Q: What does DFT-r2SCAN give for rhombohedral Al₂S₃ (aluminum sulfide) (R3̄c)?
A: The formation energy is -1.21 eV per atom.
As measured, Al2S3 (P61) has a formation enthalpy of -172.9 kcal/mol (298 K, combustion microbomb calorimetry).

Task: estimate the DFT-r2SCAN result for cubic perovskite CdCsF₃.
Answer: formation energy -2.73 eV per atom

Q: What does r2SCAN+U give for TaMoO4 (Cmmm)?
A: The formation energy is -2.69 eV per atom.

Q: What does DFT-r2SCAN give for rhombohedral FOSm (R3̄m)?
A: The formation energy is -4.16 eV per atom.